Computed values

formula & space group & theory & average volume per atom [Å^3/atom] \\
\hline
PtCu8 & I4/mmm & r2SCAN meta-GGA & 11.9 \\
Tl2BaTiS4 & Pmn21 & r2SCAN+rVV10 & 30.6 \\
MgIn2Te2Se2 & C2 & r2SCAN+rVV10 & 31.8 \\
In(OH)3 & R-3 & r2SCAN meta-GGA & 9.1 \\